DFT results

BaKI<sub>2</sub>Br (Pmmm), at 1.5 GPa, starting from the P21/m structure | DFT (LDA) (remark: doubtful: it includes the strain energy of another functional's geometry) | enthalpy with the Pmmm phase taken as zero -204.2 meV atom⁻¹